Compound & Case & Theory & Result \\
\hline
first intermediate in the aqueous cleavage of the In-O bond of In(OH)2(H2O)-OSi(OH)3 (a cluster model of a silicate of In) by HF & 3 further explicit waters, etchant at 1 mol/L, a path on which the metal first binds the new group; at this point: with the bond whole and a new group other than water on the metal & ωB97M-V/SMD//B3LYP-D4 & Wiberg bond index of the In–O bond to the leaving group 0.41; intrinsic atomic orbital partial charge on the central indium atom 1.61 e; IAO atomic charge on the departing O atom -1.06 e; In-F WBO (newly formed bond) 0.44 \\
first transition state for In–O bond cleavage in In(OH)$_{2}$(H$_{2}$O)-OIn(OH)$_{2}$(H$_{2}$O) (In$_{2}$O$_{3}$ cluster model) by NH$_{3}$ in water & 3 further explicit waters, etchant at 1 mol/L, a path on which the metal first binds the new group; at this point: In-N forms & ωB97M-V/SMD//B3LYP-D4 & Wiberg bond index of the In–O bond to the leaving group 0.40; intrinsic atomic orbital partial charge on the central indium atom 1.58 e; IAO atomic charge on the departing O atom -0.90 e; Wiberg index of the developing In···N bond 0.10 \\
intermediate in the aqueous cleavage of the In-O bond of In(OH)2(H2O)-OSn(OH)3 (a cluster model of an oxide of In, Ga, Zn or Sn, such as IGZO or ITO) by F⁻ & 3 further explicit waters, etchant at 1 mol/L, a path on which the metal first binds the new group; at this point: with the bond whole and a new group other than water on the metal & ωB97M-V/SMD//B3LYP-D4 & Wiberg bond index of the In–O bond to the leaving group 0.38; intrinsic atomic orbital partial charge on the central indium atom 1.62 e; IAO atomic charge on the departing O atom -0.88 e; In-F WBO (newly formed bond) 0.38 \\
first intermediate species in the mechanism by which H$_{2}$PO$_{4}$⁻ splits the In–O linkage of In(OH)$_{2}$(H$_{2}$O)–OIn(OH)$_{2}$(H$_{2}$O) (a molecular cluster model of In$_{2}$O$_{3}$) in water & 3 further explicit waters, etchant at 1 mol/L, a path on which the metal first binds the new group; at this point: with the bond whole and a new group other than water on the metal & ωB97M-V/SMD//B3LYP-D4 & Wiberg bond index of the In–O bond to the leaving group 0.35; intrinsic atomic orbital partial charge on the central indium atom 1.58 e; IAO atomic charge on the departing O atom -0.91 e \\